Calculated properties

r2SCAN+D3(BJ) run on Y3ScO6 (space group R-3) finished: atomic volume = 14.0 Å³/atom
hybrid DFT (HSE06) run on NbRuIrCo (space group Pmmm), at 1.5 GPa finished: atomic volume = 13.5 Å³/atom
MS-PBEl run on YCoAl₂ (space group Cmcm) finished: atomic volume = 17.8 Å³/atom
PET-MAD-S 1.6 (machine-learned potential) run on ordered Sc₀.₅In₀.₂₅Al₀.₂₅N (space group R3̄m), uniaxial strain ∥ [0001]: +2% finished: atomic volume = 11.0 Å³/atom
DFT-PBEsol run on NiPtPd₈Bi₂ (space group C2/m) finished: atomic volume = 15.7 Å³/atom
DFT (r2SCAN) run on NaAgF₆ (space group R3̄m), at a pressure of 1.5 GPa finished: atomic volume = 12.6 Å³/atom
HISS run on Y₃Ni₂Au (space group P4/mmm) finished: atomic volume = 20.6 Å³/atom
DFT (r2SCAN) run on infinite-layer SrCuO₂ finished: atomic volume = 13.2 Å³/atom